crystal, symmetry, case, theory, remark, Seebeck coefficient at 600 K and a carrier concentration of 1e+18 cm⁻³ [μV K⁻¹], Seebeck coefficient at 600 K and a carrier concentration of 1e+19 cm⁻³ [μV K⁻¹], Seebeck coefficient at 600 K and a carrier concentration of 1e+20 cm⁻³ [μV K⁻¹], Seebeck coefficient at 600 K and a carrier concentration of 1e+21 cm⁻³ [μV K⁻¹]
Sr3As4, Fdd2, hole transport, r2SCAN + SOC, "The undoped crystal's own electrons and holes change the coefficient by 10 μV/K or more up to 10¹⁸ per cm³ at 600 K and up to 10¹⁹ at 900 K, and the second set's often at heavier doping and lower temperature too. Those values, of which some even have their sign reversed, hang on the gap, and on giving electrons and holes the same relaxation time. r2SCAN usually makes a gap too narrow. HSE06 gives these bands a gap of 1.12 eV", 684, 499, 302, 121
D022 tantalum trialuminide, -, hole transport, HSE06 + SOC, -, -6, -6, -1, 47